With r2SCAN with spin-orbit coupling, by independent particles and with the shift to HSE06's gap, we obtain for AlGa2Mg6LiTe9 (Cm, monoclinic) (gap: HSE06, wavelength: 589, thickness: 500) (remark: rough) an absorption coefficient at 589 nm with spin-orbit coupling of 7.02 per μm.